{"compound": "SrMgSbCl", "space_group": "R-3m, rhombohedral", "system": "carriers: holes", "method": "HSE06 hybrid DFT", "hole mass in HSE06 without spin-orbit coupling, in the lightest direction [mₑ]": 0.64, "assured density-of-states mass of the holes in HSE06 without spin-orbit coupling [mₑ]": 2.56, "complexity factor of the holes in HSE06 without spin-orbit coupling": 4.3, "assured complexity factor of the holes in HSE06 without spin-orbit coupling": 4.3, "least vertical distance from the holes' band to the next, near its edge, in HSE06 without spin-orbit coupling [eV]": 0.00}